Computed values

crystal & space group & system & method & result & experiment \\
\hline
C4 Fe11 Lu3 & P6/mmm, no. 191 & - & PBE & largest atomic spin magnetic moment 2.530 μB & - \\
manganese dibromide & C2/m, no. 12 & +4.5% shear deformation between [010] and [001] & HSEsol & largest atomic spin magnetic moment 4.533 μB & unstrained MnBr2 (trigonal, P-3m1): ordered moment 5 μB (for Mn, 1.35 K) \\
Al2 Sn3 V1 & C222$_1$, no. 20 & - & PBE & largest atomic spin magnetic moment 1.040 μB & - \\
LaCeBr6 & P-6 & +2% uniaxial strain along [11-20], other dimensions held & PBE & largest atomic spin magnetic moment 0.959 μB; strain energy 1.006 meV/atom; uniaxial stress (+ tensile, − compressive) 0.571 GPa & - \\